First-principles data

transition-state theory with Eckart tunneling on PW6B95-D3(BJ)//ωB97X-D3(BJ) predicts that the gas-phase protolysis WH2Cp2 + HCl → WH2CpCl + CpH (remark: the same calculation in ωB97M-V missed its lab check on rates; a far lower saddle may exist) has a log₁₀[k$_∞$(100 °C)/(cm³ molec⁻¹ s⁻¹)] of -27.8, a log₁₀[k$_∞$(200 °C)/(cm³ molec⁻¹ s⁻¹)] of -24.7, a log₁₀[k$_∞$(300 °C)/(cm³ molec⁻¹ s⁻¹)] of -22.7 and a log₁₀[k$_∞$(400 °C)/(cm³ molec⁻¹ s⁻¹)] of -21.2.
transition-state theory with Eckart tunneling on PW6B95-D3(BJ)//ωB97X-D3(BJ) (ωB97X-V for some structures) gives the gas-phase addition WOF4 + NH3 → W(NH2)(OH)F4 (remark: not checked against measurements; may be far slower at low pressure) a log₁₀[k$_∞$(100 °C)/(cm³ molec⁻¹ s⁻¹)] of -28.5, a log₁₀[k$_∞$(200 °C)/(cm³ molec⁻¹ s⁻¹)] of -25.2, a log₁₀[k$_∞$(300 °C)/(cm³ molec⁻¹ s⁻¹)] of -23.1 and a log₁₀[k$_∞$(400 °C)/(cm³ molec⁻¹ s⁻¹)] of -21.6.